Calculated properties

r²SCAN+rVV10 gives a polar o-phase (Pca21) HfO2 (101) film with 8 layers of metal ions and vacuum on both sides (polarization along c, 1 NH2⁻ adsorbed on the positive surface and 1 H⁺ on the negative surface per 36 Å² cell) (remark: not checked against measurements; the bare film is only metastable) a NH3 adsorption energy per pair of charges placed on the faces, relative to the clean slab (negative if exothermic) of -3.030 eV.

one-shot HSE06 on r²SCAN+rVV10 orbitals and geometries gives a polar o-phase (Pca21) Hf0.5Zr0.5O2 (101) film with 6 layers of metal ions and vacuum on both sides (c as the polar axis, Hf layers alternating with Zr layers, 37 Å² surface cell with 1 H⁺ bound to the negative side and 1 OH⁻ to the positive side) (remark: not checked against measurements; the bare film is only metastable) a H2O adsorption energy per pair of charges placed on the faces, relative to the clean slab (negative if exothermic) of -2.331 eV.

r²SCAN on r²SCAN+rVV10 geometries gives a polar o-phase (Pca21) ZrO2 (011) film with 8 layers of metal ions and vacuum on both sides (polarization along c, 1 NH2⁻ adsorbed on the positive surface and 1 H⁺ on the negative surface per 38 Å² cell) (remark: not checked against measurements; the bare film is only metastable) a NH3 adsorption energy per pair of charges placed on the faces, relative to the clean slab (negative if exothermic) of -1.961 eV.